Calculated properties

transition-state theory on ωB97M-V//r2SCAN+rVV10 run on a-SiO2 with an OH site density of 4.1 sites/nm², reaction [C4H9O3P]H* + Hf(NMe2)4 → [C4H9O3P]Hf(NMe2)3* + HNMe2 (Hf(NMe2)4 = tetrakis(dimethylamido)hafnium) at a full inhibitor layer of butylphosphonic acid (bound by BuPO3H2 + OH* → PC4H10O3* + H2O; 3.4 per nm²), 1.45 nm² cell, gas at 10 Pa (remark: not checked against measurements; a chelated product may be lower; one patch of a glass that a learned potential made; the slab has a lower form; with estimated vibrations) finished: −k_B d ln k_des/d(1/T) of the gaseous product at 250 °C = 0.72 eV, log10(k_des/s⁻¹) of the gaseous product at 250 °C = 9.9